DFT results

Compound & Space group & Case & Theory & Remark & Result & experiment \\
\hline
ZnBe2N2 & I4/mmm & - & r²SCANh & - & volume 10.0 Å³/atom & - \\
In4AsP3 & P-43m & - & r²SCAN+rVV10, harmonic & - & lowest optical phonon at Γ (negative if imaginary) by r2SCAN 61 cm⁻¹; highest phonon at Γ without the LO shift by r2SCAN 320 cm⁻¹; lowest phonon among the waves that double the cell (negative if imaginary) by r2SCAN 48 cm⁻¹; most imaginary phonon (negative, or 0 if there is none) by r2SCAN 0 cm⁻¹; top of the phonon spectrum by r2SCAN 338 cm⁻¹; mean phonon frequency by r2SCAN 192 cm⁻¹ & - \\
CoFe2TeSe2 & Pmmn & - & r2SCAN meta-GGA & - & bulk modulus 17 GPa & - \\
ZnSiS3 & C2221 & (110) surface & r²SCAN+rVV10 & - & surface energy 0.41 J/m2 & - \\
(100)-oriented MoB₂O₆ surface & C2 & - & r2SCAN meta-GGA & perhaps lowered by a distortion & surface energy 0.80 J/m2 & - \\
Sr5Mg4NiMn6Pt4O30 & C2/m & - & r2SCAN meta-GGA & - & volume 13.2 Å³/atom & - \\
CaBeB₂O₅ & C2 & - & r²SCAN, of the electrons alone, at long wavelengths & - & birefringence 0.105; refractive index 1.684 & - \\
Zn₂AlPN₄ & I4̄ & - & r2SCAN meta-GGA & - & density 4.90 g/cm³; energy above competing phases -34 meV/atom; cohesive energy 4.49 eV/atom & - \\
(114)-oriented Pd₃PtZn₄ surface & I4/mmm & - & r2SCAN meta-GGA & - & work function 4.79 eV & - \\
NiTaVO6 & C2/m & - & r2SCAN meta-GGA & - & lowest optical vibration at Γ 68 cm⁻¹ & - \\
Li₃AuCdAlAs₃ & C222₁ & wavelength: 780, thickness: 2500, diameter: 30, bias: 5, gap: HSE06, bands: semilocal & a photodiode's simulation (drift-diffusion, with HSE06's gap and AMSET on r²SCAN's bands) & - & photodiode bandwidth 18.08 GHz; quantum efficiency at 780 nm 100 %; bandwidth-efficiency product 18.08 GHz; saturation current density 2287.6 A/cm² & - \\
(311̄)-oriented Sc₂Mo₂C₃ surface & C2/m & - & r2SCAN meta-GGA & - & surface energy 1.77 J/m2 & - \\
Ga₃Al₆Sb₅As₄ & C2 & - & r²SCAN+rVV10 & - & magnetic moment 0.00 μB/atom & - \\
NbNF₂ & I4cm & - & r2SCAN meta-GGA & - & bulk modulus 20 GPa & - \\
BaSrLa₂O₄ & P4/mmm & - & r2SCAN meta-GGA & - & contrast of the reflectance between polarisations at 633 nm 7 points; redness a* less yellowness b* 14 & - \\
GaAl₃ & P6₃/mmc & - & r2SCAN meta-GGA & - & bulk modulus 83 GPa & - \\
MgGa₂SiAs₄ & I4̄2m & - & strained cells' levels (r²SCAN, without spin-orbit coupling) & - & holes' deformation potential 1.9 eV & - \\
Fe₈OsAl₆Si₉ & P1̄ & temperature: 300 & Boltzmann equation in PET-MAD, on a structure that the potential relaxed and DFT didn't & - & mean lattice thermal conductivity at 300 K by the Boltzmann equation in a learned potential 5.49 W/(m K); lattice thermal conductivity in its best direction at 300 K by the Boltzmann equation in a learned potential 6.17 W/(m K); lattice thermal conductivity in its worst direction at 300 K by the Boltzmann equation in a learned potential 4.95 W/(m K); ratio of the best direction's lattice thermal conductivity to the worst's at 300 K by the Boltzmann equation in a learned potential 1.25; mean lattice thermal conductivity with one isotope of each element at 300 K by the Boltzmann equation in a learned potential 5.54 W/(m K); mean width of the phonons, as a share of their frequency, at 300 K by the Boltzmann equation in a learned potential 1.00 % & - \\
Ba₂CuTeO₆ & Cmc2₁ & - & r²SCAN+U & - & magnetic moment 0.00 μB/atom & - \\
calcite-type thulium borate & - & - & HSE06 hybrid DFT & - & electronic permittivity 3.07; lowest optical vibration at Γ 108 cm⁻¹; highest vibration at Γ, with the longitudinal shift 1399 cm⁻¹ & - \\
(011̄2)-oriented Pb₃Te₂Se surface & P3̄m1 & - & r²SCAN+rVV10 & - & surface energy 0.35 J/m2 & - \\
chalcopyrite ZnSiSb₂ & - & temperature: 300 & Boltzmann equation in r²SCAN & - & mean lattice thermal conductivity at 300 K by the Boltzmann equation in r2SCAN 20.52 W/(m K); lattice thermal conductivity in its worst direction at 300 K by the Boltzmann equation in r2SCAN 19.78 W/(m K); ratio of the best direction's lattice thermal conductivity to the worst's at 300 K by the Boltzmann equation in r2SCAN 1.06; mean width of the phonons, as a share of their frequency, at 300 K by the Boltzmann equation in r2SCAN 0.54 %; share of the lattice thermal conductivity that is tunnelling between modes at 300 K by the Boltzmann equation in r2SCAN 0.64 % & - \\
rock-salt zinc oxide & - & - & Boltzmann equation in r²SCAN & - & share of the lattice thermal conductivity that is tunnelling between modes at 300 K by the Boltzmann equation in r2SCAN 4.02 %; ratio of the best direction's lattice thermal conductivity to the worst's at 300 K by the Boltzmann equation in r2SCAN 1.00; lattice thermal conductivity in its worst direction at 300 K by the Boltzmann equation in r2SCAN 10.15 W/(m K); mean width of the phonons, as a share of their frequency, at 300 K by the Boltzmann equation in r2SCAN 6.25 %; mean lattice thermal conductivity at 300 K by the Boltzmann equation in r2SCAN 10.15 W/(m K) & ZnO (wurtzite, P63mc): thermal conductivity 0.54 W/(cm K), or 54 W/(m K) (300 K) \\
FeNi₇ & Fm3̄m & - & r2SCAN meta-GGA & - & formation energy -0.05 eV/atom & - \\